Calculated properties

With GGA-PBEsol, we obtain for ZnTlN3O6 [R3] (remark: doubtful) a hole mass (harmonic mean over directions) of 1.476 m_e.

Calculations on TiAg3F7 [R3m, rhombohedral] with revTPSS (remark: doubtful) yield a hole mass (harmonic mean over directions) of 3.332 m_e.

Calculations on bromoform (CHBr3) [P63] with HSE06+D3(BJ) (remark: doubtful) yield a hole mass (harmonic mean over directions) of 4.386 m_e.

With GGA-PBEsol, we obtain for ordered Hf0.5Zr0.25Ti0.25O2 [C2/m, monoclinic] (+0.5% isotropic strain within the (001) plane) a hole mass (harmonic mean over directions) of 2.151 m_e, an energy relative to the unstrained cell of 0.456 meV/atom and a mean in-plane stress, positive in tension of 1.449 GPa.

Calculations on InLi2KF6 [R-3, rhombohedral] with r²SCAN (remark: doubtful) yield a hole mass (harmonic mean over directions) of 4.857 m_e.

Calculations on C3I3N3 [R-3c, rhombohedral] with HSE06+D3(BJ) (remark: doubtful) yield a hole mass (harmonic mean over directions) of 2.862 m_e.

Calculations on Al2Si2O7 [P21/c] with vdW-DF-cx (remark: doubtful) yield a hole mass (harmonic mean over directions) of 3.024 m_e.

With GGA-PBEsol, we obtain for NaCaLuH6 [P-6] (-0.8% biaxial strain in the (11-20) plane) (remark: doubtful) a hole mass (harmonic mean over directions) of 1.529 m_e.

Calculations on AlKSiO4 [I-4, tetragonal] with r²SCAN yield a hole mass (harmonic mean over directions) of 2.399 m_e and a median energy of the optical transitions of 13.78 eV.

With HSE06, we obtain for TlCdN3O6 [R3, rhombohedral] (remark: doubtful) a hole mass (harmonic mean over directions) of 1.444 m_e.

Calculations on ordered NaSe0.5S0.5 [P6_3mc, hexagonal] (-1.6% isotropic strain within the (10-10) plane) with HSE06 (remark: doubtful) yield a hole mass (harmonic mean over directions) of 0.852 m_e.

With r²SCAN, we obtain for ordered Hg0.2Mg0.8S0.6Se0.4 [Imm2, orthorhombic] a hole mass (harmonic mean over directions) of 0.677 m_e.

With GGA-PBEsol, we obtain for ordered Mg0.4Zn0.6Te [Imm2, orthorhombic] a hole mass (harmonic mean over directions) of 0.266 m_e.

Calculations on phenacite-type Ge3N4 with HSE06 (remark: doubtful) yield a hole mass (harmonic mean over directions) of 6.244 m_e.

With WC, we obtain for Cs2Sr2PAs [P4mm] a hole mass (harmonic mean over directions) of 0.922 m_e.

With GGA-PBEsol, we obtain for HgTlNO3Cl2 [P6_3/mmc, hexagonal] (remark: doubtful) a hole mass (harmonic mean over directions) of 8.629 m_e.

Calculations on C10H18Br2N4S2Sn [P-1, triclinic] with r2SCAN+rVV10 (remark: doubtful: the cell's symmetry or starting geometry may have kept it from a lower structure) yield a hole mass (harmonic mean over directions) of 3.442 m_e.

With mBJ, we obtain for PtHfSr2O6 [C2/m, monoclinic] (remark: doubtful) a hole mass (harmonic mean over directions) of 3.043 m_e.

With GGA-PBEsol, we obtain for AgBSe2 [C2/c] a hole mass (harmonic mean over directions) of 1.143 m_e, a shear modulus (Hill average) of 23.37 GPa, a Young's modulus (Hill average) of 61.44 GPa, a Poisson's ratio (Hill average) of 0.314 and a longitudinal speed of sound in a polycrystal of 3.691 km/s.

Calculations on Nb2Sr2O7 [C2/m, monoclinic] with MS2 yield a hole mass (harmonic mean over directions) of 2.008 m_e.

Calculations on Ag2InGaO4 [P-31m] with GGA-PBEsol (remark: doubtful) yield a hole mass (harmonic mean over directions) of 2.068 m_e.

Calculations on K2CdGeSe3S [P2] with r²SCAN (remark: doubtful) yield a hole mass (harmonic mean over directions) of 1.024 m_e.

With LDA, we obtain for Ge2SeTe [Pmn21] (-1.2% biaxial strain in the (010) plane) (remark: doubtful: the gap is so narrow that the bands may be inverted) a hole mass (harmonic mean over directions) of 0.183 m_e.

With GAM, we obtain for CuC2N3 [Pnma, orthorhombic] (remark: doubtful) a hole mass (harmonic mean over directions) of 1.232 m_e.

With GGA-PBEsol, we obtain for MgCd2Hg2S5 [R3m] (at 2 GPa) a hole mass (harmonic mean over directions) of 0.195 m_e.

With LDA, we obtain for ZrCaO3 [R-3c, rhombohedral] a hole mass (harmonic mean over directions) of 0.741 m_e.

Calculations on Ga2CS [I-42d, tetragonal] with r²SCAN yield a hole mass (harmonic mean over directions) of 0.341 m_e, a shear modulus (Hill average) of 70.88 GPa, a Young's modulus (Hill average) of 176.3 GPa, an elastic constant C11 of 179.9 GPa and an elastic constant C12 of 77.63 GPa.

Calculations on C3H3N7S3 [P-1, triclinic] (under 3 GPa) with r2SCAN+rVV10 (remark: doubtful) yield a hole mass (harmonic mean over directions) of 2.061 m_e.

With r2SCAN+D3(BJ), we obtain for ScSbSe3 [P2_1/m, monoclinic] (+1.6% isotropic strain within the (001) plane) a hole mass (harmonic mean over directions) of 0.560 m_e, an energy relative to the unstrained cell of 3.855 meV/atom and a mean in-plane stress, positive in tension of 1.444 GPa.

Calculations on ZnSb2O6 [P-31m, trigonal] with N12 (remark: doubtful) yield a hole mass (harmonic mean over directions) of 3.368 m_e.

With r²SCAN, we obtain for CsO2Cl [Cmcm, orthorhombic] ((100) biaxial strain, ε∥ = +3%, ε⊥ = 0) a hole mass (harmonic mean over directions) of 2.314 m_e.

Calculations on C13H10N4O5 [C2, monoclinic] (under 0.5 GPa) with LDA (remark: doubtful) yield a hole mass (harmonic mean over directions) of 3.143 m_e.